Calculations on AlTaRuCo5 (Pmm2) with MACE-MPA-0 (machine-learned potential) yield a formation enthalpy of -0.20 eV per atom.

Calculations on NiSiAs (F-43m) with LDA yield a formation enthalpy of -0.20 eV per atom.